DFT results

Q: What does r2SCAN give for an SnS-type monolayer of SnS (at -1% biaxial strain, relaxed from a polar start) (remark: not checked against measurements)?
A: The lattice constant along the armchair (AC) axis is 4.440 angstrom, the a_zigzag is 3.907 angstrom, the thickness measured from the bottom atomic plane to the top atomic plane is 2.97 angstrom, the polar displacement of the metal atoms along the armchair direction is 0.481 angstrom, the in-plane component of the 2D polarization is 380 pC/m and the effective charge from the dipole moment per metal atom divided by its polar displacement is 4.3 e.